First-principles data

Q: What does r2SCAN give for ScAlSiO5 (space group P21/c, #14)?
A: The volume per atom is 12.7 A^3/atom.

Q: What does r2SCAN give for MoPO4 (space group Pnma, #62)?
A: The largest site-resolved magnetic moment is 1.28 μB, the magnetic polarization J is 0.00 T and the magnetic energy difference ΔE = E_other − E_FM (lowest-energy other order) is -189 meV per magnetic atom.

Q: What does r2SCAN give for MgInN (space group P-3m1, #164)?
A: The net magnetic moment μ is 0.00 Bohr magnetons per atom.

Q: What does HSE06 give for K5Ag6TbCu2F32 (space group P2, #3)?
A: The ρ_calc is 3.75 g/cm^3 and the ΔE vs. competing phases is 21 meV per atom.

Task: estimate the r2SCAN+rVV10 result for ScCr3As3 (space group C2/m, #12).
Answer: E_form -0.49 eV/atom

Q: What does r2SCAN+rVV10 give for CBi2 (space group P-3)?
A: The net magnetic moment μ is 0.02 Bohr magnetons per atom.

Task: estimate the r2SCAN result for Cu5ScO4 (space group P21/c, #14).
Answer: E_form -1.29 eV/atom

Task: estimate the r2SCAN+DMFT at 600 K result for Li2NbV4Mo7N16 (space group Amm2, #38) (double counting: following, bands: r2scan, kelvin: 600).
Answer: magnetic-ion contribution to the states at the poorer edge of the DMFT gap (0 if there is no gap or a wide band sets it) 0.00 %

Task: estimate the r2SCAN+rVV10 result for GaSi2Sb (space group Pmn21, #31).
Answer: E_form -0.06 eV/atom

Task: estimate the r2SCAN result for Na3MoN3 (space group Cmc21, #36).
Answer: volume per atom 15.3 A^3/atom

Task: estimate the r2SCAN result for Ti11CrGa6 (space group P-62m, #189).
Answer: E_form -0.43 eV/atom

Task: estimate the r2SCAN result for AuGeNbO5 (space group P3).
Answer: net magnetic moment μ 0.00 Bohr magnetons per atom

Q: What does r2SCAN+rVV10 give for Mg4SnO5 (space group I4/m)?
A: The net magnetic moment μ is 0.00 Bohr magnetons per atom.

Task: estimate the r2SCAN result for HfPtAl (space group F-43m, #216).
Answer: calculated E_g 0.00 eV

Q: What does r2SCAN+rVV10 give for BaCrSb (space group P4/nmm, #129)?
A: The rigidity modulus is 23 GPa and the modulus of elasticity in tension is 58 GPa.

Q: What does r2SCAN give for K2LiSb3O9 (space group P-3)?
A: The calculated E_g is 3.58 eV.

Q: What does HSE06 give for AgMn2GaTe4 (space group C2, #5)?
A: The calculated E_g (direct) is 1.44 eV and the calculated fundamental gap including spin–orbit effects is 1.29 eV.

Q: What does r2SCAN give for the (100) surface of Nb2V4InSn (space group Pmmn)?
A: The γ_surf is 1.83 J/m².

Q: What does r2SCAN+rVV10 give for Mg5CrAs4 (space group R3m, #160)?
A: The largest site-resolved magnetic moment is 3.53 μB, the magnetic polarization J is 0.00 T, the absolute spin polarisation at the Fermi level is 9 % and the magnetic energy difference ΔE = E_other − E_FM (lowest-energy other order) is -151 meV per magnetic atom.

Task: estimate the r2SCAN result for Ni2TaSi (space group Pmc21, #26).
Answer: net magnetic moment μ 0.00 Bohr magnetons per atom

Task: estimate the PBEsol result for Cr3Zn2N (space group P4132, #213).
Answer: net magnetic moment μ 0.00 Bohr magnetons per atom

Q: What does r2SCAN give for CaPtH6 (space group F-43m, #216)?
A: The B_0 is 34 GPa.

Task: estimate the r2SCAN result for GaTiN (space group P3m1).
Answer: ρ_calc 5.66 g/cm^3, ΔE vs. competing phases 191 meV per atom, cohesive energy 5.21 eV/atom and total DOS at the Fermi energy 0.46 per eV per atom

Q: What does r2SCAN give for the (01-11) facet of Co2Al2Si (space group P-3m1, #164) (spin polarisation off)?
A: The γ_surf is 1.99 J/m².